Relaxed structures from a DFT study of interstitial O at the threading screw (c-type) dislocation in AlN (P63mc)

They can include metastable forms and reference structures, such as a clean host or a free molecule. Learned potentials proposed many of the starting structures, and made any amorphous part.

The defect in the dipole's cell (Al336N336O, charge -1, net moment 1 μB), relaxed in r2SCAN:
673
Lattice="17.0646 -18.8737 2.4891 20.2065 18.8737 -2.4891 0 0 9.9566" pbc="T T T"
N 26.641 11.684 -1.443
N 15.854 14.322 -1.365
N 17.379 11.669 -1.346
N 23.547 11.701 -1.258
N 20.456 11.696 -1.226
N 18.91 14.409 -1.143
N 22.006 14.408 -1.086
Al 14.231 9.882 -1.009
Al 26.666 9.875 -0.9
N 20.451 17.114 -0.86
Al 15.798 7.22 -0.81
Al 25.099 7.199 -0.758
Al 17.351 9.884 -0.767
Al 15.802 12.541 -0.842
Al 20.449 9.892 -0.662
Al 23.553 9.895 -0.705
Al 25.117 12.578 -0.701
Al 18.895 7.192 -0.636
Al 22 7.194 -0.614
Al 18.897 12.591 -0.65
Al 22.004 12.59 -0.6
Al 17.335 15.287 -0.578
Al 17.342 4.504 -0.533
Al 23.562 4.498 -0.481
Al 20.445 4.501 -0.434
Al 20.45 15.285 -0.439
Al 18.896 1.811 -0.192
Al 21.999 1.808 -0.16
Al 25.118 1.787 -0.207
N 4.924 4.511 -0.129
Al 1.815 0.886 0.035
Al 32.842 0.92 0.039
Al 35.989 0.882 0.045
Al 17.318 -0.879 0.126
Al 20.438 -0.879 0.14
Al 4.904 0.882 0.059
N 32.833 4.503 0.094
N 7.984 4.617 0.091
Al 14.124 -0.923 0.213
Al 23.551 -0.873 0.23
Al 7.942 0.926 0.235
N 9.335 2.077 0.165
N 28.095 -2.059 0.363
N 9.598 7.206 0.416
Al 15.773 -3.579 0.507
Al 26.654 -0.919 0.489
Al 6.457 3.595 0.465
Al 25.084 -3.583 0.641
N 29.67 4.409 0.589
N 11.158 4.504 0.596
N 11.152 9.886 0.574
N 29.78 -4.529 0.728
O 29.629 0.289 0.721
Al 11.059 1.494 0.671
Al 31.308 3.482 0.719
Al 12.669 -3.533 0.821
Al 7.979 6.348 0.813
N 12.706 7.201 0.776
N 28.177 7.172 0.83
Al 9.448 3.77 0.88
N 14.257 9.889 0.892
Al 26.606 -6.336 0.957
N 7.978 -4.488 1.033
N 31.476 -1.965 1.049
N 12.867 1.96 1.047
N 26.63 9.872 0.999
Al 28.102 -3.741 1.08
Al 29.721 -1.435 1.073
N 26.573 4.475 1.112
N 14.275 4.552 1.114
N 15.812 7.206 1.09
N 25.061 7.193 1.136
N 17.359 9.894 1.132
N 15.813 12.584 1.055
Al 11.13 -6.29 1.158
N 9.563 -1.742 1.202
Al 29.763 6.22 1.19
Al 11.116 6.302 1.18
N 20.444 9.898 1.238
N 23.533 9.901 1.194
N 25.091 12.595 1.201
Al 9.568 -8.998 1.282
Al 29.741 -6.318 1.307
N 4.901 -4.474 1.317
N 18.893 7.183 1.264
N 21.982 7.188 1.287
Al 12.671 8.994 1.337
N 18.904 12.609 1.25
N 21.996 12.606 1.299
N 17.355 15.319 1.318
N 17.336 4.473 1.366
N 23.515 4.476 1.419
Al 28.219 8.957 1.426
Al 8.015 -6.306 1.526
Al 9.565 -3.624 1.492
N 6.433 -1.775 1.502
N 34.403 -1.735 1.527
N 20.425 4.475 1.466
Al 14.229 11.68 1.482
N 20.454 15.309 1.459
Al 31.339 -3.698 1.601
N 3.352 -1.767 1.628
N 15.759 1.746 1.604
Al 28.099 3.514 1.578
Al 12.699 3.677 1.57
Al 14.233 6.342 1.591
Al 26.644 6.281 1.604
Al 15.787 9.003 1.629
Al 26.652 11.643 1.638
N 24.926 1.739 1.68
N 18.859 1.768 1.709
N 21.932 1.768 1.743
Al 25.099 8.981 1.699
Al 17.343 11.685 1.735
Al 15.784 14.375 1.706
Al 17.331 6.296 1.829
Al 18.892 8.989 1.8
Al 21.997 8.991 1.828
Al 23.552 11.685 1.819
Al 6.469 -3.612 1.89
N 1.809 0.928 1.935
N 35.964 0.939 1.938
N 27.768 1.731 1.928
Al 15.767 3.605 1.936
Al 20.439 6.295 1.929
Al 23.546 6.293 1.871
Al 20.445 11.691 1.851
Al 18.885 14.392 1.931
Al 3.357 -3.599 2.04
N 17.303 -0.931 2.022
N 20.425 -0.925 2.042
N 4.908 0.931 1.963
N 32.741 1.028 1.981
Al 25.079 3.581 1.999
Al 22 14.383 1.991
N 14.096 -0.977 2.134
N 23.538 -0.936 2.141
Al 32.8 -0.881 2.118
N 7.946 0.937 2.098
Al 18.875 3.602 2.106
Al 21.979 3.602 2.133
Al 7.889 -0.891 2.202
Al 10.683 -0.737 2.185
Al 14.128 0.945 2.205
Al 20.442 17.075 2.217
N 15.764 -14.36 2.34
N 18.883 -14.368 2.286
N 18.875 -3.609 2.295
N 21.988 -3.612 2.346
Al 1.798 -0.905 2.323
Al 4.895 -0.911 2.303
Al 35.953 -0.899 2.293
Al 29.114 0.577 2.348
N 15.755 -3.617 2.403
N 26.629 -1.01 2.362
Al 17.305 0.91 2.368
Al 20.403 0.912 2.426
N 10.964 0.981 2.422
N 6.477 3.621 2.371
N 17.326 -11.679 2.476
N 20.435 -11.673 2.47
N 18.881 -8.983 2.517
N 17.323 -6.295 2.5
N 20.434 -6.29 2.47
N 25.093 -3.634 2.546
Al 26.327 0.822 2.494
Al 23.451 0.914 2.475
N 14.208 -11.671 2.633
N 23.528 -11.643 2.609
N 15.772 -8.996 2.61
N 21.985 -8.973 2.571
N 23.545 -6.3 2.594
Al 3.359 1.785 2.634
Al 34.396 1.796 2.644
N 14.211 -6.339 2.682
N 12.641 -3.684 2.727
Al 15.744 -1.768 2.748
Al 18.871 -1.78 2.707
N 9.553 3.692 2.739
N 31.301 3.686 2.655
N 8.025 6.325 2.712
Al 17.326 -15.287 2.807
Al 20.428 -15.293 2.82
N 25.101 -8.993 2.767
Al 21.98 -1.784 2.764
Al 6.438 1.784 2.753
Al 14.223 -15.284 2.924
N 11.068 -11.692 2.93
N 12.641 -8.994 2.85
N 26.648 -6.327 2.858
N 29.699 -1.149 2.917
Al 4.912 4.487 2.947
Al 18.881 -12.592 3.001
Al 17.331 -4.477 2.986
Al 20.43 -4.475 2.96
N 28.176 -3.693 2.977
Al 25.077 -1.809 2.957
Al 9.494 1.844 3.033
Al 15.779 -12.589 3.077
Al 21.974 -12.585 3.07
Al 17.337 -9.894 3.124
Al 20.43 -9.884 3.108
Al 18.884 -7.181 3.083
Al 21.976 -7.176 3.134
N 11.084 -6.305 3.059
Al 23.524 -4.487 3.085
Al 32.895 4.545 3.124
N 11.156 6.276 3.081
N 29.744 6.332 3.087
Al 23.514 -9.87 3.242
N 9.53 -8.996 3.18
Al 15.793 -7.204 3.186
N 29.776 -6.304 3.206
Al 14.245 -4.541 3.177
Al 7.979 4.52 3.223
N 12.704 8.972 3.238
Al 12.666 -12.59 3.293
Al 14.23 -9.89 3.286
Al 25.067 -7.199 3.331
Al 12.733 -1.963 3.319
Al 31.349 1.975 3.267
N 28.189 8.994 3.328
N 7.956 -6.333 3.425
Al 26.588 -4.534 3.396
N 9.425 -3.728 3.362
Al 28.143 -1.883 3.434
N 14.26 11.672 3.38
Al 26.63 -9.88 3.501
Al 12.678 -7.208 3.455
N 31.329 -3.591 3.49
N 12.668 3.519 3.468
N 28.07 3.839 3.46
N 14.245 6.271 3.485
N 26.582 6.365 3.5
Al 9.564 7.192 3.487
N 15.805 8.975 3.527
N 26.633 11.673 3.539
Al 11.116 -9.913 3.575
Al 28.182 -7.195 3.632
Al 29.737 4.55 3.644
N 25.069 9.01 3.598
N 17.367 11.676 3.631
N 15.84 14.365 3.593
Al 11.102 -4.518 3.651
Al 11.072 4.494 3.693
N 17.343 6.268 3.727
N 18.902 8.976 3.699
N 21.99 8.988 3.729
Al 11.12 9.887 3.654
N 23.544 11.706 3.72
Al 9.565 -7.22 3.808
Al 29.727 -4.518 3.806
N 6.43 -3.578 3.799
N 10.969 -1.383 3.789
N 29.665 1.402 3.804
N 15.782 3.562 3.827
N 20.436 6.276 3.828
N 23.523 6.282 3.773
N 20.454 11.694 3.752
N 18.913 14.398 3.833
N 3.342 -3.571 3.94
N 25.058 3.566 3.901
Al 12.66 7.19 3.866
Al 28.211 7.196 3.899
N 22.009 14.408 3.892
N 32.821 -0.813 4.023
N 18.879 3.574 4.004
N 21.971 3.575 4.032
Al 14.225 9.882 3.971
Al 7.967 -4.601 4.147
Al 31.156 -1.769 4.136
N 7.911 -0.872 4.05
N 14.123 0.864 4.121
Al 27.908 2.064 4.092
Al 26.659 9.874 4.079
Al 15.791 12.568 4.123
N 20.469 17.107 4.117
Al 9.291 -2.062 4.19
N 1.8 -0.875 4.223
N 4.887 -0.876 4.203
N 35.962 -0.867 4.189
Al 14.195 4.487 4.167
Al 26.585 4.626 4.211
Al 15.774 7.191 4.167
Al 25.08 7.231 4.222
Al 17.339 9.882 4.208
N 26.477 0.816 4.33
N 17.305 0.877 4.26
N 20.416 0.882 4.325
Al 12.459 1.767 4.284
Al 18.882 7.19 4.34
Al 20.443 9.891 4.316
Al 23.546 9.903 4.273
Al 18.895 12.585 4.328
Al 25.116 12.581 4.277
Al 4.901 -4.505 4.395
N 23.499 0.887 4.378
Al 17.311 4.495 4.442
Al 21.99 7.197 4.365
Al 22.002 12.591 4.378
Al 17.344 15.272 4.401
N 3.399 1.814 4.533
N 34.501 1.859 4.532
Al 20.429 4.501 4.543
Al 23.541 4.503 4.488
Al 20.454 15.28 4.538
Al 6.434 -1.812 4.637
N 15.811 -1.822 4.644
N 18.9 -1.807 4.607
Al 34.357 -1.786 4.577
Al 15.705 1.803 4.622
N 20.435 -15.258 4.72
N 17.325 -15.25 4.706
Al 3.348 -1.807 4.713
N 22.015 -1.807 4.664
N 6.53 1.809 4.654
N 14.213 -15.228 4.817
Al 18.856 1.811 4.781
Al 21.962 1.821 4.838
Al 25.058 1.829 4.844
N 4.951 4.503 4.85
N 18.887 -12.57 4.901
N 17.34 -4.501 4.885
N 20.451 -4.492 4.861
N 25.164 -1.808 4.863
N 9.713 1.853 4.892
N 15.774 -12.56 4.976
N 21.992 -12.567 4.971
N 17.339 -9.886 5.023
N 20.443 -9.877 5.009
N 18.893 -7.187 4.984
N 22.001 -7.181 5.036
N 23.57 -4.493 4.989
Al 1.836 0.889 5.011
Al 4.945 0.88 5.048
Al 36.021 0.9 5
N 32.954 4.679 5.016
Al 17.321 -17.082 5.105
N 23.546 -9.872 5.141
N 15.797 -7.218 5.084
N 14.273 -4.61 5.073
Al 17.352 -0.88 5.095
Al 20.449 -0.878 5.12
Al 33.01 0.944 5.112
N 31.645 2.163 5.123
N 8.065 4.514 5.114
N 12.661 -12.518 5.179
N 14.219 -9.864 5.183
N 25.109 -7.198 5.229
N 12.915 -2.073 5.154
Al 14.308 -0.926 5.238
Al 23.561 -0.87 5.208
Al 8.138 0.919 5.163
N 26.672 -4.51 5.287
Al 15.78 -14.385 5.425
Al 18.881 -14.39 5.365
N 26.664 -9.889 5.399
N 12.655 -7.198 5.357
Al 18.895 -3.573 5.375
Al 21.997 -3.569 5.428
N 28.33 -1.757 5.372
N 9.611 7.195 5.385
Al 20.432 -11.684 5.549
N 11.097 -9.873 5.475
N 28.223 -7.204 5.531
Al 20.44 -6.27 5.55
Al 15.797 -3.594 5.469
Al 26.677 -0.777 5.463
Al 6.484 3.578 5.46
N 29.75 4.572 5.529
Al 17.339 -11.69 5.555
Al 18.889 -8.98 5.594
Al 17.346 -6.282 5.574
N 11.092 -4.5 5.552
Al 25.098 -3.56 5.641
Al 11.183 -1.505 5.646
Al 29.866 1.616 5.59
N 11.181 4.499 5.587
N 11.153 9.882 5.553
Al 14.238 -11.668 5.702
Al 23.516 -11.669 5.697
Al 15.801 -8.998 5.689
Al 21.981 -8.971 5.652
N 9.538 -7.197 5.709
Al 23.54 -6.27 5.676
N 29.786 -4.513 5.697
Al 25.081 -8.984 5.846
Al 14.271 -6.347 5.773
Al 9.584 3.523 5.802
Al 31.457 3.887 5.765
Al 8.02 6.292 5.783
N 12.703 7.189 5.762
N 28.177 7.219 5.806
Al 12.68 -8.993 5.926
Al 26.635 -6.29 5.935
Al 12.801 -3.773 5.856
N 14.256 9.879 5.869
Al 11.124 -11.674 6.005
Al 28.192 -3.568 6.012
N 9.375 -1.962 6.003
N 28.091 2.001 6.004
N 14.265 4.484 6.049
N 26.636 9.908 5.98
N 15.832 12.55 6.022
Al 11.129 -6.305 6.122
N 7.967 -4.551 6.052
N 31.356 -1.806 6.076
N 26.545 4.597 6.082
N 15.805 7.186 6.062
N 25.057 7.233 6.12
N 17.361 9.878 6.106
N 12.684 1.735 6.217
Al 11.113 6.282 6.169
Al 29.777 6.32 6.197
N 18.895 7.179 6.241
N 20.446 9.897 6.217
N 23.532 9.916 6.173
N 18.91 12.6 6.23
N 25.1 12.611 6.177
Al 9.571 -8.997 6.255
Al 29.736 -6.294 6.292
N 4.901 -4.468 6.295
N 17.34 4.476 6.345
N 21.982 7.192 6.265
Al 12.672 8.985 6.315
N 22 12.61 6.278
N 17.371 15.3 6.309
N 20.438 4.475 6.444
N 23.527 4.482 6.389
Al 28.222 8.995 6.409
N 20.465 15.306 6.438
Al 8.01 -6.345 6.527
Al 9.543 -3.685 6.52
Al 31.313 -3.628 6.514
N 34.435 -1.777 6.48
N 6.481 -1.747 6.534
N 15.816 1.775 6.526
Al 12.68 3.617 6.504
Al 28.159 3.744 6.487
Al 14.228 6.298 6.544
Al 14.234 11.671 6.452
N 3.371 -1.765 6.614
Al 26.639 6.353 6.618
Al 15.785 8.988 6.602
Al 26.673 11.685 6.618
Al 29.858 -0.953 6.663
N 18.895 1.773 6.681
N 22.005 1.777 6.733
N 25.162 1.79 6.737
Al 25.1 9.014 6.684
Al 17.355 11.664 6.711
Al 15.823 14.312 6.69
Al 17.333 6.296 6.807
Al 23.549 6.305 6.846
Al 18.896 8.983 6.778
Al 22 8.996 6.807
Al 20.452 11.689 6.83
Al 23.56 11.698 6.798
Al 6.475 -3.607 6.869
N 1.852 0.927 6.911
N 4.959 0.931 6.942
N 36.057 0.936 6.901
Al 15.776 3.61 6.913
Al 20.443 6.295 6.907
Al 18.902 14.382 6.912
N 17.363 -17.047 7
Al 3.362 -3.597 7.022
N 17.35 -0.928 7.001
N 20.459 -0.919 7.02
N 33.113 0.91 6.955
Al 25.115 3.648 7
Al 22.013 14.385 6.97
Al 8.111 -0.948 7.148
N 14.301 -0.943 7.105
N 23.585 -0.913 7.1
Al 32.898 -0.905 7.104
N 8.161 0.976 7.082
Al 18.887 3.605 7.082
Al 22 3.61 7.12
Al 11.584 0.702 7.191
N 30.198 0.826 7.167
Al 14.369 0.883 7.22
Al 20.461 17.074 7.193
N 18.9 -14.366 7.265
N 15.793 -14.347 7.325
N 18.894 -3.604 7.275
N 22.008 -3.597 7.327
Al 1.816 -0.906 7.301
Al 4.933 -0.91 7.286
Al 35.975 -0.902 7.256
Al 17.356 0.914 7.343
N 20.45 -11.675 7.45
N 20.446 -6.287 7.449
N 15.78 -3.618 7.375
N 11.269 -1.013 7.416
N 26.766 -0.82 7.397
Al 20.455 0.918 7.402
Al 23.594 0.937 7.433
Al 26.924 1.196 7.437
N 6.5 3.618 7.355
N 17.342 -11.671 7.455
N 18.892 -8.981 7.495
N 17.337 -6.293 7.475
N 25.129 -3.575 7.533
N 23.554 -11.673 7.593
N 14.245 -11.615 7.603
N 15.788 -8.977 7.588
N 21.999 -8.976 7.551
N 23.559 -6.283 7.574
Al 3.394 1.784 7.609
Al 31.64 1.921 7.608
N 31.355 3.764 7.602
N 25.107 -8.995 7.743
N 14.23 -6.32 7.674
N 12.698 -3.698 7.717
Al 18.905 -1.775 7.689
Al 22.02 -1.763 7.74
Al 6.514 1.767 7.689
Al 34.55 1.794 7.67
N 9.613 3.678 7.708
N 8.039 6.335 7.674
Al 17.344 -15.284 7.788
Al 20.446 -15.293 7.797
N 12.652 -8.97 7.828
N 26.656 -6.323 7.827
Al 15.817 -1.784 7.769
Al 14.24 -15.255 7.889
N 11.094 -11.641 7.915
Al 20.448 -4.469 7.938
N 28.212 -3.673 7.895
Al 25.148 -1.71 7.909
Al 4.925 4.48 7.929
Al 15.793 -12.573 8.049
Al 18.892 -12.59 7.979
N 11.089 -6.275 8.024
Al 17.348 -4.478 7.961
Al 12.758 -1.856 8.03
Al 21.987 -12.594 8.052
Al 17.346 -9.887 8.103
Al 20.439 -9.884 8.087
Al 18.894 -7.179 8.061
Al 21.989 -7.172 8.112
Al 23.551 -4.458 8.062
N 11.16 6.298 8.071
N 29.741 6.291 8.095
Al 23.528 -9.885 8.218
N 9.535 -8.963 8.158
Al 15.808 -7.191 8.173
N 29.773 -6.308 8.192
Al 14.276 -4.522 8.204
Al 8.008 4.535 8.152
Al 32.913 4.543 8.16
N 12.708 8.982 8.215
Al 12.724 -12.491 8.287
Al 14.248 -9.855 8.267
Al 25.076 -7.197 8.304
Al 26.619 -4.522 8.338
Al 9.527 1.955 8.29
N 28.112 3.669 8.309
N 28.189 8.982 8.309
Al 12.684 -7.187 8.429
N 7.995 -6.269 8.423
N 31.396 -3.703 8.408
N 9.576 -3.527 8.418
N 12.821 3.721 8.372
N 14.286 6.326 8.445
N 14.268 11.665 8.353
Al 26.633 -9.891 8.476
Al 28.151 -1.923 8.478
N 29.856 -1.252 8.521
N 26.605 6.306 8.509
Al 9.565 7.196 8.47
N 15.819 8.991 8.502
Al 11.125 -9.873 8.559
Al 28.182 -7.198 8.611
Al 29.722 4.443 8.627
N 25.079 8.997 8.58
Al 11.119 9.88 8.632
Al 11.173 -4.5 8.651
Al 11.145 4.512 8.654
N 17.356 6.277 8.709
N 23.528 6.275 8.745
N 18.91 8.976 8.679
N 21.994 8.987 8.707
Al 9.582 -7.19 8.8
Al 29.747 -4.515 8.772
N 6.46 -3.561 8.76
N 11.287 1.363 8.782
N 15.814 3.575 8.823
N 20.445 6.275 8.807
Al 12.678 7.204 8.832
N 3.359 -3.568 8.921
N 25.071 3.56 8.893
Al 28.217 7.174 8.889
N 32.905 -0.877 8.985
Al 30.002 0.605 9.011
N 18.899 3.574 8.981
N 21.988 3.575 9.016
Al 8.046 -4.49 9.108
N 8.12 -0.866 9.062
N 14.345 0.865 9.065
Al 31.446 -1.998 9.155
Al 9.782 -1.769 9.218
N 1.819 -0.877 9.201
N 4.939 -0.875 9.18
N 35.985 -0.871 9.159
N 17.363 0.878 9.241
Al 12.961 2.052 9.193
Al 26.697 4.481 9.171
Al 14.277 4.593 9.167
N 20.443 0.88 9.298
N 23.537 0.867 9.316
Al 4.929 -4.491 9.371
N 26.683 0.766 9.367
N 3.368 1.815 9.507
N 31.364 1.846 9.486
Al 6.537 -1.803 9.555
N 18.878 -1.805 9.59
N 22.004 -1.804 9.641
Al 34.41 -1.796 9.579
N 6.448 1.825 9.583
N 34.442 1.821 9.569
N 17.344 -15.25 9.69
N 20.451 -15.258 9.697
Al 3.38 -1.804 9.683
N 15.737 -1.807 9.67
Al 15.813 1.809 9.665
N 14.232 -15.238 9.799
N 20.439 -4.49 9.838
N 25.12 -1.818 9.808
N 15.779 -12.553 9.95
N 18.89 -12.567 9.879
N 17.317 -4.492 9.864
N 12.556 -1.857 9.887
N 21.997 -12.573 9.951
N 17.332 -9.875 10.003
N 20.44 -9.877 9.987
N 18.883 -7.182 9.963
N 21.992 -7.183 10.011
N 23.554 -4.5 9.961
Al 17.372 -17.084 10.088
N 23.54 -9.878 10.115
N 15.773 -7.188 10.07
N 14.196 -4.513 10.095
N 12.681 -12.518 10.186
N 14.218 -9.857 10.166
N 25.09 -7.222 10.203
N 26.624 -4.592 10.237
Al 18.893 -14.387 10.343
N 12.64 -7.19 10.328
Al 15.792 -14.376 10.395
N 26.662 -9.89 10.378
Al 18.881 -3.572 10.352
Al 21.988 -3.571 10.402
Al 17.34 -11.684 10.533
Al 20.435 -11.684 10.527
N 11.092 -9.879 10.457
N 28.216 -7.213 10.513
Al 20.433 -6.269 10.527
N 11.071 -4.502 10.544
Al 18.886 -8.977 10.573
Al 21.978 -8.972 10.627
Al 17.335 -6.273 10.557
Al 23.53 -6.278 10.648
Al 14.249 -11.66 10.694
Al 23.521 -11.672 10.666
Al 15.792 -8.979 10.67
N 9.541 -7.193 10.697
Al 14.23 -6.295 10.747
Al 25.072 -8.997 10.823
Al 12.675 -8.987 10.907
Al 11.117 -11.689 10.992
N 17.333 -17.057 11.988
